First-principles data

At the HSE06 level, Ca6S5Se in C2/m, #12 shows a calculated min. direct gap of 3.954 eV.